First-principles data

According to r2SCAN meta-GGA, Ga₄InN₂As₃ (space group R3m) (at 6 GPa) has a relative volume variation of -6.045 %. According to r2SCAN meta-GGA, α-germanium monotelluride (space group R3m) (at 0.5 GPa) has a relative volume variation of -1.658 %. At the r2SCAN meta-GGA level, wurtzite cadmium(II) selenide (at 6 GPa) shows a relative volume variation of -8.912 %. According to r2SCAN meta-GGA, scandium monotelluride (space group P6₃/mmc) (at 4.5 GPa) has a relative volume variation of -5.679 %.